DFT results

At the AM05 level, rhombohedral Na3Ag3Bi2 (#166) shows an E_f of -0.16 eV per atom.
According to PBEsol, Sr4Al5Ga (Amm2) has an E_f of -0.23 eV per atom.
At the MS1 level, trigonal BaMoAsO6 (#163) (remark: doubtful: it includes the strain energy of another functional's geometry) shows an E_f of -2.09 eV per atom.
At the PBEsol level, monoclinic Ag4SeF2 (#11) shows an E_f of -0.53 eV per atom.
According to r²SCAN+SOC, CsRbCu2F6 (I422) has an E_f of -2.30 eV per atom.
At the PBEsol level, Co2Al2Ge (P-3m1) shows an E_f of -0.46 eV per atom.
According to r2SCAN, tetragonal Ga2SnTe (#122) has an E_f of -0.19 eV per atom.
At the r2SCAN level, hexagonal TiPdS2 (#187) shows an E_f of -1.04 eV per atom.
According to r²SCAN-L, orthorhombic HgZn2SeTe2 (#21) (remark: doubtful: it includes the strain energy of another functional's geometry) has an E_f of -0.32 eV per atom.
At the r2SCAN level, FePt5 (C2/m) (remark: doubtful: it includes the strain energy of another functional's geometry) shows an E_f of 0.16 eV per atom.
According to LDA, orthorhombic Zr3PbC (#63) (remark: doubtful: it includes the strain energy of another functional's geometry) has an E_f of -0.63 eV per atom.
According to HSE06, Mg2HfAu2Ga2 (R-3m) (remark: doubtful: it includes the strain energy of another functional's geometry) has an E_f of -0.44 eV per atom.